First-principles data

With DFT-HSE06, we obtain for Hf on In's site next to interstitial O in InGaZnO4 (P2/m) (Ga and Zn ordered in rows, charge 0, spin 1/2, on the In site with 6 O at a mean 2.19 Å, about Cs symmetry, nucleus: In with 6 O at 2.13 to 2.28 Å, 3.04 Å from the atom with the most spin, mean of 2 alike) (remark: this charge is never the stable one) a ¹¹⁵In nuclear quadrupole coupling constant of -194 MHz, an EFG asymmetry parameter η of 0.84, a N↑ − N↓ in the atom's Voronoi cell of -0.001 electrons and a l = 1 component of the spin population in the atom's PAW sphere of -0.001 electrons.
Calculations on the band of the bend of OH bonded to Si (mixed with the Si-O stretch of OH bonded to Si; motion of the slab's own bonds; the highest in wavenumber of 3 such; one mode per cell) at the reacting site after the step Hf-O-H* + ZrCl4 → Hf-O-ZrCl3* + HCl (earlier: HfCl4 binds at O-H and loses Cl as HCl, then H2O replaces the grafted group's Cl with OH, releasing HCl (three times)) on (101) surface of α-cristobalite SiO₂ with 4.9 Q³ silanols/nm² (1.6 nm² supercell) with DFT-PBEsol (remark: not checked against measurements; the product may have lower forms) yield an out-of-plane IR intensity per cell of 0.1 km/mol.